First-principles data

Mn3Te2Se4 in P3m1, no. 156 by r2SCAN+rVV10 -> net moment 1.0 μB/atom
lithium iron oxide Li2Fe4O7 in C2, no. 5 by r2SCAN+U -> density 3.64 g/cm³, energy above competing phases 88 meV/atom
MgScAlS4 in I-4 by PBE -> net moment 0.0 μB/atom
Li7NbO6 in R3 by r2SCAN -> net moment 0.0 μB/atom
Ta5Ge3N in P63/mcm, no. 193 by r2SCAN -> energy of formation -0.6 eV/atom
cesium cobalt hydride CsCoH3 in P63/mmc, no. 194 by r2SCAN -> largest atomic moment 0.96 μB, magnetisation 0.15 T, size of the spin polarisation at Fermi level 100 %, lead of parallel spins over the best other order 3 meV per magnetic atom
FeV2SbO8 in P1, no. 1 by r2SCAN+U (remark: the magnetic order is undecided) -> net moment 0.2 μB/atom
barium phosphide BaP3 in C2/m, no. 12 by Slack's formula on r2SCAN+rVV10's elastic constants -> lattice thermal conductivity at 300 K by Slack's formula 4.7 W/(m K)
VMnNi6 intermetallic in P4/mmm, no. 123 by r2SCAN+rVV10 -> energy above competing phases 10 meV/atom, cohesive energy 4.94 eV/atom, states at Fermi level 0.60 per eV per atom
Na3NiH5 in I4mm by r2SCAN -> volume 11 Å³/atom
HgCr(BF4)2 in P-1, no. 2 by r2SCAN+rVV10 -> net moment 0.0 μB/atom
CoBe2 intermetallic in P6422, no. 181 by r2SCAN -> largest atomic moment 0.35 μB, magnetisation 0.14 T, size of the spin polarisation at Fermi level 28 %, lead of parallel spins over the best other order 6.5 meV per magnetic atom
cubic perovskite AgNiF3 by r2SCAN+U -> energy of formation -1.8 eV/atom
Fe7Pd intermetallic in Im-3m, no. 229 by r2SCAN -> volume 12 Å³/atom
L-SbOF in Pnma, no. 62 by r2SCAN+rVV10 -> density 5.26 g/cm³, energy above competing phases 35 meV/atom, cohesive energy 4.09 eV/atom
manganese fluoride Mn3F8 in P21/c, no. 14 by r2SCAN+U+rVV10 -> energy of formation -2.8 eV/atom
sodium bismuth vanadium oxide NaBiV2O6 in P4mm, no. 99 by r2SCAN -> energy of formation -2.2 eV/atom
manganese technetium bromide MnTcBr6 in R-3, no. 148 by r2SCAN+U+rVV10 -> density 5.00 g/cm³, energy above competing phases 48 meV/atom
RbPbIO6 in P6322, no. 182 by r2SCAN+rVV10 -> bulk modulus 50 GPa
nickel beryllium boride Ni3Be4B3 in P63mc, no. 186 by PBE -> volume 8 Å³/atom
thallium tantalum sulfide Tl3TaS4 in I-43m, no. 217, gap: HSE06, wavelength: 589, thickness: 500 by r2SCAN+rVV10 -> calculated Kane energy of the transition across the least direct gap 0.00 eV
rhombohedral PbZrO3 in R3c, no. 161 by r2SCAN+rVV10 -> net moment 0.0 μB/atom
NiPt2Zn intermetallic in P4/mmm, no. 123 by r2SCAN -> bulk modulus 213 GPa
Cs2BaSnTe4 in I-42m by r2SCAN -> density 4.81 g/cm³, energy above competing phases 35 meV/atom, cohesive energy 3.13 eV/atom
lead fluoride PbF4 in I41/a, no. 88 by HSE06 -> calculated band gap 3.7 eV
strontium chromium iridium oxide Sr3CrIr2O9 in P4/mmm, no. 123 by HSE06 -> band gap by HSE06 0.00 eV
RuB3 in P-6m2 by r2SCAN -> energy above competing phases 72 meV/atom, states at Fermi level 0.56 per eV per atom
manganese iron nitride MnFe2N in C2221, no. 20 by r2SCAN -> volume 11 Å³/atom
LiBe5 intermetallic in F-43m, no. 216 by r2SCAN -> net moment 0.0 μB/atom
ZrP in Fm-3m by r2SCAN -> net moment 0.0 μB/atom
silver vanadium fluoride AgVF7 in C2/m, no. 12 by r2SCAN+U -> net moment 0.0 μB/atom
rubidium manganese oxide RbMnO2 in I-42d, no. 122 by r2SCAN+U -> largest atomic moment 3.37 μB, magnetisation 0.69 T, size of the spin polarisation at Fermi level 100 %, lead of parallel spins over the best other order 14 meV per magnetic atom